Computed values

According to DFT-r2SCAN, a (100)-oriented monoclinic NiPtY₃ surface (P2₁/m, no. 11) (no spin) has a WF of 3.03 eV.
According to DFT-r2SCAN, a (112̄2)-oriented hexagonal CuPb₃Zr₅ surface (P6₃/mcm, no. 193) has a WF of 3.80 eV.
At the DFT-r2SCAN level, the (110) surface of NbRh (P2/m) shows a WF of 4.38 eV.
According to DFT (LDA), a (201)-oriented orthorhombic Ac₄GeTe₃ surface (Cmmm, no. 65) has a WF of 2.99 eV.
At the DFT-r2SCAN level, the (10-2) surface of SrBi2 (P21/m) shows a WF of 3.40 eV.
According to DFT-r2SCAN, a (103)-oriented tetragonal Ge₂LaNb₂ surface (I4/mmm, no. 139) has a WF of 3.36 eV.
At the DFT (LDA) level, a (110)-oriented B20 cobalt monosilicide surface (P2₁3, no. 198) (no spin) shows a WF of 5.18 eV. In the lab, CoSi (P213) shows a work function of 4.87 eV (polycrystal).
At the DFT-r2SCAN level, a (211)-oriented tetragonal As₂LaPd₄ surface (P4₂/mnm, no. 136) shows a WF of 4.20 eV.
According to DFT-r2SCAN, a (101̄1)-oriented hexagonal LaLi₃Pt₂ surface (P6/mmm, no. 191) has a WF of 2.64 eV.
At the r²SCAN+rVV10 level, a (021)-oriented ZrSi2-type hafnium disilicide surface shows a WF of 4.86 eV. In the lab, HfSi2 (Cmcm) shows a work function of 4.51 eV (298 K).
According to DFT-r2SCAN, a (213̄0)-oriented hexagonal N₂SiY₃ surface (P6₃/mmc, no. 194) has a WF of 2.46 eV.
At the DFT-r2SCAN level, a (101̄1)-oriented trigonal CrNi₃Sb₄ surface (P3̄m1, no. 164) shows a WF of 4.73 eV.